compound, space group, case, method, remark, result
Ta2TiO6, P42/mnm, -, r²SCAN, -, density of states within about 0.4 eV of the Fermi energy 0.385 states/eV per atom; spin polarisation near the Fermi level 46.03 %; largest on-site spin moment 0.944 μ_B
tetragonal MoPt4, "I4/mmm, #139", -, HISS, -, density of states within about 0.4 eV of the Fermi energy 0.634 states/eV per atom
ZrTaSn2S8, P2/m, "neutral Sn interstitial, 24-atom cell", HSEsol, -, density of states within about 0.4 eV of the Fermi energy 0.192 states/eV per atom
rhombohedral RuNi3Si4, "R3, #146", "neutral Si vacancy (VSi) (next to 6 Ni, 1 Ru and 6 Si), periodic cell with 32 atoms", GGA-PBEsol, -, density of states within about 0.4 eV of the Fermi energy 0.302 states/eV per atom
monoclinic Ti6C3O2, "C2/m, #12", -, SCAN+rVV10, -, density of states within about 0.4 eV of the Fermi energy 0.361 states/eV per atom
cubic Zr4Co7Ge6, "Im-3m, #229", "Pb at the Ge position (PbGe), on 1 of 12 sublattice sites", r2SCAN+rVV10, -, density of states within about 0.4 eV of the Fermi energy 0.537 states/eV per atom
trigonal Ti2CuAl, "P3m1, #156", "neutral Ti vacancy (VTi) (site 2 of 4), periodic cell with 32 atoms", HSE, -, density of states within about 0.4 eV of the Fermi energy 0.657 states/eV per atom
tetragonal Cu3SbTe4, "I-42m, #121", -, HSE, -, density of states within about 0.4 eV of the Fermi energy 0.174 states/eV per atom
trigonal Sc3ZrSn2N2, "P3m1, #156", "Ti at the Zr position (TiZr), on 1 of 4 sublattice sites", HSE, -, density of states within about 0.4 eV of the Fermi energy 0.326 states/eV per atom
trigonal Cu2Al3, "P-3m1, #164", "Sc at the Al position (ScAl) (6-fold site), on 1 of 27 sublattice sites", r2SCAN+SOC, -, density of states within about 0.4 eV of the Fermi energy 0.276 states/eV per atom
trigonal NbMo2CrN4, "P3m1, #156", "O at the N position (ON) (next to 6 Mo), on 1 of 16 sublattice sites", LDA, -, density of states within about 0.4 eV of the Fermi energy 0.558 states/eV per atom
orthorhombic Sc4PdGa3, "Pmm2, #25", "Hf at the Sc position (HfSc) (next to 7 Ga), on 1 of 16 sublattice sites", vdW-DF2, -, density of states within about 0.4 eV of the Fermi energy 0.838 states/eV per atom
trigonal SrCaCu2As2, "P-3m1, #164", "Te at the As position (TeAs), on 1 of 8 sublattice sites", GGA-PBEsol, -, density of states within about 0.4 eV of the Fermi energy 0.320 states/eV per atom
WC-type molybdenum mononitride, -, "Br at the N position (BrN), 5.56% Br doping", optB88-vdW, -, density of states within about 0.4 eV of the Fermi energy 0.581 states/eV per atom
cubic Ba4PbSn3O12, "Im-3m, #229", "Ge at the Sn position (GeSn), on 1 of 6 sublattice sites", GGA-PBEsol, -, density of states within about 0.4 eV of the Fermi energy 0.261 states/eV per atom
tetragonal Ca3ZrPd4, "P4/mmm, #123", "Hf at the Zr position (HfZr), on 1 of 4 sublattice sites", GGA-PBEsol, -, density of states within about 0.4 eV of the Fermi energy 0.491 states/eV per atom
monoclinic TaNb4Ge3, "C2/c, #15", "neutral Nb antisite on the Ge site (NbGe) (next to 8 Nb and 2 Ta), periodic cell with 32 atoms", GGA-PBEsol, -, density of states within about 0.4 eV of the Fermi energy 0.603 states/eV per atom
hexagonal Hf4SiN3, "P63/mmc, #194", "C at the N position (CN) (site 1 of 2), on 1 of 18 sublattice sites", r2SCAN+SOC, "doubtful: the k-mesh, or the interpolation on it, may be too coarse", density of states within about 0.4 eV of the Fermi energy 0.339 states/eV per atom
tetragonal CaTiNbIr2, "I-4m2, #119", "neutral Nb vacancy (VNb), periodic cell with 25 atoms", r2SCAN+SOC, -, density of states within about 0.4 eV of the Fermi energy 0.658 states/eV per atom
InAu2Sb, Pm, "neutral Au vacancy (next to 2 Au, 4 In and 2 Sb), 32-atom cell", r²SCAN, -, density of states within about 0.4 eV of the Fermi energy 0.381 states/eV per atom
orthorhombic Hf3Ru4Ge, "Pmmm, #47", "As at the Ge position (AsGe), on 1 of 4 sublattice sites", TM, -, density of states within about 0.4 eV of the Fermi energy 0.295 states/eV per atom
orthorhombic ZrPtGe, "Pnma, #62", -, optB86b-vdW, -, density of states within about 0.4 eV of the Fermi energy 0.295 states/eV per atom
Cr2B, I4/mcm, -, LDA, -, density of states within about 0.4 eV of the Fermi energy 0.834 states/eV per atom
monoclinic Ti3C2N, "C2/m, #12", "Hf at the Ti position (HfTi) (site 2 of 2), on 1 of 15 sublattice sites", GGA-PBEsol, -, density of states within about 0.4 eV of the Fermi energy 0.262 states/eV per atom